formula & system & functional & remark & segregation energy relative to a substitutional site in bulk Mo (negative = favorable segregation) [eV] \\
\hline
bcc Mo Σ5 (001) twist grain boundary containing Re & replacing Mo at the most compressed boundary site, coverage of one solute atom per 0.99 nm² & r2SCAN & this method missed its lab check & -0.30 \\